{"formula": "O vacancy close to the Al₀.₂₅Ga₀.₇₅N(0001)/Al₂O₃ interface", "case": "0.8 Å into the amorphous Al2O3 from interface 1, the Ga face, (0001), of Al0.25Ga0.75N against Al2O3, total charge 0, reaction: the O vacancy + H2 → 2 H on its cations", "xc": "DFT (r2SCAN)", "remark": "one path at one site in one model; an end point may not be fully relaxed; the path dips below its end; the products have a lower arrangement; not checked against measurements", "reaction energy (final less initial state) [eV]": -0.30}
{"formula": "gaseous SO2F2", "case": "name: sulfuryl fluoride", "xc": "ωB97X-D3(BJ)", "S-O distance (center to ligand) [Å]": 1.406, "S-F distance (center to ligand) [Å]": 1.543, "F-S-F angle [degrees]": 96, "F-S-O angle [degrees]": 108, "O-S-O angle [degrees]": 125}
{"formula": "CH₂-bridged OSG (SiCOH) with CH₂ at 25% of the bridging sites (modeled as Si₃₂C₁₆O₄₈H₃₂)", "case": "reaction Si-O + H2O → Si-OH + H-O of one molecule with one Si-O bond, in the pre-reactive complex for attack at Si in 4-fold O coordination, at a typical 1.63 Å bond to a leaving O that links 2 Si at an angle of 144°", "xc": "r²SCAN+rVV10", "remark": "the glass is a bond-switching model", "distance from the attacked Si to the leaving O [Å]": 1.64, "distance from the attacked Si to the molecule's O [Å]": 3.84, "distance from the molecule's O to the transferred H [Å]": 0.97, "distance from the leaving O to the transferred H [Å]": 2.00}
{"formula": "amorphous InGaZnO_x (In/Ga/Zn molar ratio 5/1/3)", "case": "Zn atom (bonded to 5 O at 1.98 to 2.30 Å), quenched structure 1, no defects", "xc": "LAK on r²SCAN geometries", "remark": "such values missed their lab check; a learned potential made the glass", "quadrupole coupling C_Q of ⁶⁷Zn [MHz]": 18.5}
{"formula": "Cu(111)/bcc Ta(110) CSL heterointerface containing P", "case": "solute replaces Cu, solute–interface distance 1.1 Å, concentration 1 atom per 0.78 nm², surface meshes matched 14:10, azimuthal rotation 10.2°, epitaxial strains in Ta of 3.1% and -2.7%", "xc": "DFT (r2SCAN)", "remark": "not checked against measurements; an idealized interface, with no sites tried inside the Ta", "segregation energy from a substitutional site in bulk Cu (negative if bound) [eV]": -0.74}
{"formula": "dissociation of adsorbed CH₃NH into adsorbed CH₃N and adsorbed H on the Si-terminated (021) surface of C49-TiSi₂ (indexed with a < c < b)", "xc": "rev-vdW-DF2", "remark": "this method missed its lab check", "activation barrier from the adsorbed reactant [eV]": 1.10}
{"formula": "amorphous In-Ga oxide (In:Ga = 1:1)", "case": "O atom (bonded to 2 In and 2 Ga; 3.37 Å from the defect) at an O vacancy holding one H (charge +1; as H on metal; the missing O was bonded to 3 In and 1 Ga; nearest metals Ga at 1.9 Å, In at 2.2 Å, In at 2.5 Å, In at 2.8 Å and In at 3.2 Å)", "xc": "HSE06 on r²SCAN geometries", "remark": "such values missed their lab check; a learned potential made the glass", "quadrupole coupling C_Q of ¹⁷O [MHz]": 2.25}
{"formula": "B4 OZn", "case": "Cu–H defect pair (Cu(Zn)–Hᵢ), charge +1, Cs symmetry, local vibrational mode: the 4th highest of 4, mostly of atoms other than the defect's H, in a phonon gap", "xc": "DFT (r2SCAN)", "remark": "its lab check passed, but had no case like this", "isotope shift of the harmonic wavenumber (D in place of the defect's H) [cm-1]": -10.8, "harmonic H/D wavenumber ratio (D in place of the defect's H)": 1.033, "isotope shift of the harmonic wavenumber (¹⁸O in place of ¹⁶O at an O 0.97 Å from the defect's H) [cm-1]": -14.0}
{"formula": "Al(Me-amd)I2* on mixed Al/Ir-terminated IrAl(110)", "case": "Me-amd: N,N'-dimethylacetamidinate", "xc": "rev-vdW-DF2", "remark": "an adsorbate has partly split; some starts fell apart, so it may be short-lived", "longest C-N bond length within the adsorbate [Å]": 1.50, "C-C bond length within the adsorbate [Å]": 1.50, "Al-N bond length within the adsorbate [Å]": 2.03, "longest Al-I bond length within the adsorbate [Å]": 3.05}
{"formula": "non-crystalline SiCN hydrogenated to 39 at.% H (cell formula Si₃₆N₂₂C₂₈H₅₄)", "case": "reaction Si-C + NH3 → Si-NH2 + H-C of one molecule with one Si-C bond, a single typical 1.85 Å bond between the attacked Si (bound to 1 N, 3 C) and the leaving C (bound to 1 H, 3 Si, angles to the bond 104°, 111°, 116°)", "xc": "rev-vdW-DF2 on r²SCAN+rVV10 geometries", "remark": "not checked against measurements; the glass is a bond-switching model", "energy of the molecule beside the bond before it reacts (relative to the free gas and the empty glass) [eV]": -0.38}
{"formula": "dissociative electron attachment to gas-phase Ni(OH) giving OH⁻ and Ni", "xc": "r²SCAN-D4//ωB97X-D3(BJ)", "remark": "not checked against measurements; the double hybrid and the other functionals disagree; an electronic state is unsure", "thermochemical threshold energy at 0 K [eV]": 1.81}
{"formula": "4H-CSi", "case": "Co in an interstitial position, 4H polytype, charge +1, spin 1, about C3v symmetry, nucleus: C with 4 Si at 1.87 to 1.98 Å and 1 Co at 2.12 Å, 2.12 Å from the atom with the most spin, mean of 3 alike", "xc": "PBEsol on HSE06 geometries", "isotropic ¹³C hyperfine coupling a [MHz]": 11.6, "axial ¹³C hyperfine coupling b (A∥ = a + 2b) [MHz]": 2.78, "net spin on the atom (in its Voronoi cell) [electrons]": 0.029}